Calculated properties

At the LAK on r²SCAN geometries level, an In atom (bonded to 5 O; to 6 O without the defect; 3.60 Å from the defect) at interstitial H (charge -1; as a hydroxyl; nearest metals In at 2.4 Å, Zn at 2.5 Å, In at 2.7 Å, In at 2.9 Å and In at 2.9 Å) in amorphous In-Zn oxide (In:Zn = 5:1) (remark: such values missed their lab check, which had only other elements; a learned potential made the glass; it may ionize in a larger cell; metals trap two of the electrons, and in HSE06 such forms are almost never as stable as charge +1; the sign means little, as η is near 1) shows a nuclear quadrupole interaction constant C_Q(¹¹⁵In) of 88 MHz.
At the r²SCAN+rVV10 level, a shorted MIM capacitor with a wurtzite Al0.67Sc0.33N(0001) dielectric and Mo(110) electrodes (8 cation planes thick, ordered alloy with zigzag chains of the rarer cation, bcc Mo strained to fit the film, abrupt single-domain model, with Nb in place of the metal of the electrode's first plane at its top interface, polarized away from the top interface, planes counted from the interface that the polarization points away from) (remark: not checked against measurements) shows an average Bader charge of the cations in cation plane 1 of 2.17 e, an average Bader charge of the cations in cation plane 2 of 2.22 e, an average Bader charge of the cations in cation plane 3 of 2.23 e, an average Bader charge of the cations in cation plane 4 of 2.22 e, an average Bader charge of the cations in cation plane 5 of 2.22 e and an average Bader charge of the cations in cation plane 6 of 2.22 e.
At the DD-r²SCAN level, the Zn–Si complex (Zn_Si–Si_i) in c-Si (net magnetization 1 μB (q = +1), 0 μB (q = 0)) (remark: it has rearranged away from the named sites; such values missed their lab check) shows a FWHM at 0 K of the luminescence from electron capture by a centre of charge +1 of 0.04 eV and a FWHM at 0 K of the luminescence from hole capture by a centre of charge 0 of 0.05 eV.
According to HSE06, Al on Si's site next to Sn on Si's site in alpha-quartz SiO2 (P3221) (charge +1, spin 1, about C1 symmetry, nucleus: Si with 4 O at 1.59 to 1.68 Å, 4.39 Å from the atom with the most spin) (remark: HSE06, which gave the structure, may spread the hole too far; the isotropic part lacks core polarization) has an A_iso(²⁹Si) of 14.1 MHz and an anisotropic ²⁹Si hyperfine constant b (A∥ = a + 2b) of -0.37 MHz.
At the binary-encounter-Bethe (BEB) theory on G0W0 levels//ωB97X-D3(BJ) level, gaseous SbOCl3 (name: trichlorooxoantimony) (remark: not checked against measurements) shows a total electron-impact ionization cross section Q_ion(12 eV) of 0.113 Å², a total electron-impact ionization cross section Q_ion(15 eV) of 1.52 Å², a total electron-impact ionization cross section Q_ion(20 eV) of 5.10 Å², a total electron-impact ionization cross section Q_ion(30 eV) of 10.0 Å², a total electron-impact ionization cross section Q_ion(50 eV) of 14.0 Å² and a total electron-impact ionization cross section Q_ion(70 eV) of 14.8 Å².
According to r²SCAN, Si on C's site near the interface of nitrided SiO2 on the polar faces of 4H-SiC (0.7 Å into the 4H-SiC from interface 1, the Si face, (0001), of 4H-SiC against nitrided SiO2, at a site bonded to 4 Si) (remark: one site in one model; shallow levels aren't counted; includes a wider rearrangement of the stack) has a thermodynamically stable charge state with EF at the 4H-SiC valence band maximum of 1 e and a stable charge state at the CBM of 4H-SiC of 0.00 e.
At the r²SCAN+rVV10 level, a polar Pca2_1 ZrO2(111) slab between the (0001) faces of two ruthenium electrodes shorted together (6 cation planes thick, hcp Ru strained to fit the film, abrupt single-domain model, polarization counted from cubic fluorite, polarized from bottom to top, with one O vacancy just under cation plane 3 from the bottom (by its place in the cubic fluorite), on a site that is fourfold in the bulk, one per 46 Å², neutral cell, planes counted from the interface that the polarization points away from) (remark: not checked against measurements) shows a LDOS at EF (cation plane 1) of 0.090 per eV per cation, a LDOS at EF (cation plane 2) of 0.074 per eV per cation, a LDOS at EF (cation plane 3) of 0.27 per eV per cation, a LDOS at EF (cation plane 4) of 0.0077 per eV per cation, a LDOS at EF (cation plane 5) of 0.0060 per eV per cation and a LDOS at EF (cation plane 6) of 0.11 per eV per cation.
According to RPBE//r²SCAN+rVV10, the reaction Pt(MeCp)Me3 → Pt(MeCp)Me2* + Me* (dissociative adsorption) on clean Al(111) (cell cross-section 1.10 nm² parallel to the surface) (remark: r2SCAN+rVV10 missed its lab check on barriers; a barrierless path may exist; a higher saddle may lie on the way; a lower path may exist; other bonds change too) has a reverse barrier of 1.81 eV.
At the r²SCAN level, a freestanding 0.73-nm-thick (100)-oriented thin film of PtAl (P213, cubic) (6-atomic-layer slab, both sides Al/Pt-terminated and cleaved 0.92 Å above the next Al/Pt plane, top side covered by an ordered F overlayer (4.2 atoms nm⁻²), at 300 K, current parallel to the more conductive in-plane <100> axis) (remark: not checked against measurements) shows a ballistic electrical conductance per unit width with a rigid -0.2 eV shift of the Fermi level of 3.41 G₀/nm, a ballistic electrical conductance per unit width with a rigid -0.1 eV shift of the Fermi level of 3.36 G₀/nm, a ballistic electrical conductance per unit width with a rigid +0.1 eV shift of the Fermi level of 3.59 G₀/nm and a ballistic electrical conductance per unit width with a rigid +0.2 eV shift of the Fermi level of 3.99 G₀/nm.
According to rev-vdW-DF2 with HSE06 band edges, Be substituting for Ta (BeTa) in Ta3N5 (Cmcm, orthorhombic) (Wyckoff position 8f, coordinated by 6 N at 2.09 Å on average, all Δμ = 0) (remark: not checked against measurements) has a formation energy with the Fermi level at midgap of 4.49 eV and a q minimizing the formation energy E_f(q) at EF = Eg/2 above the VBM of -3 e.
According to r²SCAN+rVV10, ClF3 on the fluorinated (111) surface of bixbyite In2O3 carrying 3.4 bridging F atoms per nm² (non-dissociative adsorption, θ = 0.56 nm⁻²) (remark: partly dissociated, with a bond stretched by over 18%; at best metastable, as a reacted form is lower in r2SCAN+rVV10) has a q_ads (Bader, net) of -0.33 e and a vacuum level shift upon adsorption of 0.37 eV.
At the r²SCAN molecular dynamics level, one impact of a neutral 25 eV Ne atom on clean Mo(110) (target at 0 K, bombarded at normal incidence, line of incidence 0.87 Å from Mo in the surface plane and 0.84 Å from Mo 2.1 Å beneath it, depth zero at the highest host atom, negative on the vacuum side) (remark: one trajectory, not a mean) shows a nearest-neighbor distance of the projectile at t = 0.8 fs of 3.72 Å, a nearest-neighbor distance of the projectile at t = 5 fs of 3.09 Å, a nearest-neighbor distance of the projectile at t = 9.3 fs of 2.48 Å, a nearest-neighbor distance of the projectile at t = 13.5 fs of 1.89 Å, a nearest-neighbor distance of the projectile at t = 19.6 fs of 1.41 Å and a nearest-neighbor distance of the projectile at t = 27 fs of 1.84 Å.
At the HSE06 level, a regular Hf-O bond near the interface of HfO2 on Ge(001) (1.8 Å into the amorphous HfO2 from interface 1, the upper (001) face of Ge against HfO2, total charge 0, reaction: among the atoms of Hf-O + HF, a step that breaks O-Hf, O-Hf, O-Hf, O-Hf, Hf-O and O-H and forms O-Hf and O-H) (remark: one path at one site in one model; not checked against measurements) shows a relative energy of the initial state (zero: separated neutral site and HF gas molecule) of -1.38 eV and an energy of the final state with respect to the neutral site plus free HF of -1.98 eV.
According to PBE0-D3(BJ)/SMD//B3LYP-D4, acid hydrolysis of the In–As bond in the InAs cluster model In(OH)2(H2O)-AsH2 by aqueous H3O⁺ (no added explicit waters, c(etchant) = 1 mol dm⁻³, via hydrolysis) (remark: this method missed its lab check; includes the metal's uptake of water; the metal may hold too few waters; with so few waters the separated reactants lie too high, so the etchant seems too reactive) has a G(reactant complex) − G(separated reactants) at 25 °C of -98.8 kJ mol⁻¹, a Gibbs free energy of TS1 relative to the separated reactants (2 H transfers) at 25 °C of 8.2 kJ mol⁻¹, a G_INT − ΣG(isolated reactants) at 25 °C for the intact-bond intermediate with nothing new on the metal apart from water of -44.4 kJ mol⁻¹, a Gibbs free energy of TS2 (In–As bond cleavage) relative to the separated reactants at 25 °C of -3.3 kJ mol⁻¹ and a Gibbs free energy of the product complex relative to the separated reactants at 25 °C of -9.5 kJ mol⁻¹.
At the HSE06 level, Sb on La's site in hexagonal La2O3 (P-3m1) (charge -1, spin 1/2, about Cs symmetry, nucleus: Sb with 3 O at 2.04 to 2.17 Å, part of the defect and with the most spin) (remark: this charge is never the stable one; the isotropic part lacks core polarization) shows a principal component of the ¹²¹Sb hyperfine A tensor with the lowest absolute value of -168 MHz, an A(¹²¹Sb) principal value (second largest in magnitude) of -170 MHz and a largest-magnitude principal value of the ¹²¹Sb hyperfine tensor of 1028 MHz.
According to RPBE//r²SCAN+rVV10, the reaction Zn(TMEDA)* + 2 F* → ZnF2(TMEDA)(g) (TMEDA = tetramethylethylenediamine) at the added Zn atom (originally bonded to 5 F) on ZnF2(110) with one added ZnF2 unit (1.65 nm² cell) (remark: not checked against measurements) has an energy to desorb the etch product of 1.35 eV.
According to r²SCAN, an In interstitial (In_i) in cubic Y2O3 (Ia-3, cubic) (in the lowest-energy configuration along its migration path) (remark: not checked against measurements) has a relaxation volume for q = +1, EF at the VBM of 19.1 Å3 and a trace of the relaxation volume tensor for q = +1, EF at the CBM of 23.4 Å3.
According to DD-PBE0 on HSE06 geometries, the N–S complex (NO–SO) in β-Ga2O3 (C2/m, monoclinic) (charge 0, spin 1/2, on the O site with 3 Ga at a mean 1.91 Å and the O site with 3 Ga at a mean 1.87 Å, about C1 symmetry, nucleus: S with 3 Ga at 2.19 to 2.28 Å, part of the defect, 3.21 Å from the atom with the most spin) (remark: this charge is never the stable one; the sign means little, as η is near 1) has a ³³S NQCC of 7.70 MHz.
According to LAK on r²SCAN geometries, MgZnO2:Ce (space group Pmc2₁) with Ce substituting 6.25% of Mg, [Ce_Mg] = 1.3×10²¹ cm⁻³ (periodically doped ordered alloy, neutral impurities, r2SCAN cell parameters from before doping, excluding SOC) (remark: not checked against measurements) has a calculated band gap Eg of the undoped host of 2.852 eV.
At the r²SCAN with a full core hole level, an O atom (neighbours Ga at 1.81 Å (which has 4 O), Zn at 1.93 Å (4 O), Zn at 1.96 Å (4 O)) in amorphous gallium zinc oxide with an atomic Ga:Zn ratio of 1:5 (no defects, quench #4, broadening = 1 eV, energy calibrated to expt. ZnO peak) (remark: not checked against measurements; a learned potential made the glass) shows an oxygen K-edge photoabsorption cross section at peak 1 of 3 of 0.97 Mb, an O K-edge XANES peak height (absolute cross section, 2nd of 3 peaks) of 0.93 Mb and a photoabsorption cross-section σ at the 3rd of 3 O K-edge peaks of 0.45 Mb.
At the dielectric-dependent r²SCAN hybrid on r²SCAN geometries level, substitutional P on the C site at the Si core of the basal 90° Shockley partial dislocation in SiC (P63mc, hexagonal) (4H polytype, Burgers vector 1/3⟨1-100⟩, line along ⟨11-20⟩, glide plane (0001), core structure: glide set, with the double-period reconstruction, one defect per 12.3 Å of line) (remark: the same calculation in r2SCAN missed its lab check in Si) shows a defect–dislocation interaction energy at defect charge q = +1, with attraction counted as positive of 1.69 eV.
At the r²SCAN level, Cd-substituted AlSb (F-43m, 1.56% Cd occupancy on the Al site, 2.7×10²⁰ cm⁻³) (non-SOC calculation, ordered array of charge-neutral dopants, undoped r2SCAN+rVV10 cell parameters) (remark: the same calculation in HSE06 missed its lab check) shows an optical m* for p-type carriers of 0.432 mₑ and an unscreened Drude plasma energy of 0.925 eV.
At the HSE06 at r²SCAN's lattice level, the N–S complex (NP–SP) in zinc blende InP (F-43m, cubic) (charge +1, Cs symmetry, local vibrational mode: the 2nd highest of 3) shows a harmonic wavenumber for a supercell of 64 lattice sites with single-k-point sampling of 440 1/cm.
According to RPBE-D3//r²SCAN+rVV10, TaF5(ads) on bare monoclinic-phase HfO2(-111) (coverage 0.76 per nm², reacted: split into TaF4 (on Hf and O) and F (on Hf), 1 Ta-F bond opened) (remark: not checked against measurements; counts from the monomer, though the vapour can be largely dimers; other products may be lower) has an adsorption energy of the reacted state relative to the gas-phase molecule (negative if exothermic) of -2.80 eV.